Computed values

Crystal  Symmetry  System  Theory  Electron work function [eV]
Hf$_{2}$ZrNbS$_{8}$  Pm  atomically thin sheet, 2L  HISS+SOC  5.48
V$_{9}$W(010) slab  P2$_{1}$/m  8.4 Å thick layer  PBEsol  4.87
SrIr$_{2}$Si$_{2}$  -  (100)-oriented slab, thickness ≈ 8 Å, indices referred to the ordered cell, Ni substituted for the outermost Ir  r²SCAN  3.80
ThN  -  (001) film, about 13 Å thick, with Zr for the outermost Th  HISS  2.48